First-principles data

formula & space group & method & result \\
\hline
AcGaRuO$_{6}$ & #163 & r2SCAN & principal component of the electric field gradient at the ruthenium site -12.7 ×10²¹ V/m²; ruthenium electric field gradient (EFG) asymmetry parameter 0.14; Ru quadrupolar coupling constant C$_{Q}$ (absolute value) 141 MHz; highest ν$_{NQR}$(Ru) 42.2 MHz; principal component of the electric field gradient at the oxygen site 6.56 ×10²¹ V/m²; oxygen electric field gradient (EFG) asymmetry parameter 0.30 \\
CrPd$_{2}$Cu$_{2}$ & #12 & r2SCAN & principal component of the electric field gradient at the chromium site 0.84 ×10²¹ V/m²; chromium electric field gradient (EFG) asymmetry parameter 0.70; Cr quadrupolar coupling constant C$_{Q}$ (absolute value) 3.06 MHz; highest ν$_{NQR}$(Cr) 1.65 MHz; principal component of the electric field gradient at the palladium site -3.13 ×10²¹ V/m²; palladium electric field gradient (EFG) asymmetry parameter 0.29 \\
BaNiSn$_{2}$ & #65 & r2SCAN & principal component of the electric field gradient at the barium site -2.60 ×10²¹ V/m²; barium electric field gradient (EFG) asymmetry parameter 0.02; Ba quadrupolar coupling constant C$_{Q}$ (absolute value) 14.8 MHz; highest ν$_{NQR}$(Ba) 7.42 MHz; principal component of the electric field gradient at the nickel site -1.91 ×10²¹ V/m²; nickel electric field gradient (EFG) asymmetry parameter 0.76 \\
Ra$_{2}$Yb(BO$_{3}$)$_{2}$ & #12 & r2SCAN & principal component of the electric field gradient at the radium site 34.2 ×10²¹ V/m²; radium electric field gradient (EFG) asymmetry parameter 0.04; principal component of the electric field gradient at the boron site 2.58 ×10²¹ V/m²; boron electric field gradient (EFG) asymmetry parameter 0.02; B quadrupolar coupling constant C$_{Q}$ (absolute value) 2.53 MHz; highest ν$_{NQR}$(B) 1.27 MHz \\
Y$_{5}$BiP$_{6}$ & #12 & r2SCAN & principal component of the electric field gradient at the bismuth site 1.83 ×10²¹ V/m²; bismuth electric field gradient (EFG) asymmetry parameter 0.42; Bi quadrupolar coupling constant C$_{Q}$ (absolute value) 18.7 MHz; highest ν$_{NQR}$(Bi) 3.07 MHz \\
ZrTi$_{3}$C$_{2}$ & #164 & r2SCAN & principal component of the electric field gradient at the zirconium site -0.84 ×10²¹ V/m²; zirconium electric field gradient (EFG) asymmetry parameter 0.00; Zr quadrupolar coupling constant C$_{Q}$ (absolute value) 3.56 MHz; highest ν$_{NQR}$(Zr) 1.07 MHz; principal component of the electric field gradient at the titanium site 1.75 ×10²¹ V/m²; titanium electric field gradient (EFG) asymmetry parameter 0.49 \\
Y3Fe2Si4 & C2/m & r2SCAN & principal component of the electric field gradient at the iron site 3.76 ×10²¹ V/m²; iron electric field gradient (EFG) asymmetry parameter 0.34 \\
LaAcS$_{3}$ & #62 & r²SCAN+rVV10 & principal component of the electric field gradient at the lanthanum site -4.32 ×10²¹ V/m²; lanthanum electric field gradient (EFG) asymmetry parameter 0.83; La quadrupolar coupling constant C$_{Q}$ (absolute value) 21.5 MHz; highest ν$_{NQR}$(La) 4.26 MHz; principal component of the electric field gradient at the actinium site -17.3 ×10²¹ V/m²; actinium electric field gradient (EFG) asymmetry parameter 0.49 \\
Pd$_{5}$CuGe & #15 & r2SCAN & principal component of the electric field gradient at the copper site -0.56 ×10²¹ V/m²; copper electric field gradient (EFG) asymmetry parameter 0.61; Cu quadrupolar coupling constant C$_{Q}$ (absolute value) 3.00 MHz; highest ν$_{NQR}$(Cu) 1.59 MHz; principal component of the electric field gradient at the germanium site 7.02 ×10²¹ V/m²; germanium electric field gradient (EFG) asymmetry parameter 0.67 \\
SrCuH$_{3}$ & #36 & r2SCAN & principal component of the electric field gradient at the strontium site 3.91 ×10²¹ V/m²; strontium electric field gradient (EFG) asymmetry parameter 0.15; Sr quadrupolar coupling constant C$_{Q}$ (absolute value) 28.8 MHz; highest ν$_{NQR}$(Sr) 4.79 MHz; principal component of the electric field gradient at the copper site 0.97 ×10²¹ V/m²; copper electric field gradient (EFG) asymmetry parameter 0.61 \\
ScZnGaGe & #47 & r2SCAN & principal component of the electric field gradient at the germanium site 14.2 ×10²¹ V/m²; germanium electric field gradient (EFG) asymmetry parameter 0.25; Ge quadrupolar coupling constant C$_{Q}$ (absolute value) 67.3 MHz; highest ν$_{NQR}$(Ge) 11.2 MHz \\
Ti$_{2}$Ni$_{2}$Ga & #71 & r2SCAN & principal component of the electric field gradient at the titanium site -0.60 ×10²¹ V/m²; titanium electric field gradient (EFG) asymmetry parameter 0.16; Ti quadrupolar coupling constant C$_{Q}$ (absolute value) 3.60 MHz; highest ν$_{NQR}$(Ti) 0.770 MHz; principal component of the electric field gradient at the nickel site -4.90 ×10²¹ V/m²; nickel electric field gradient (EFG) asymmetry parameter 0.95 \\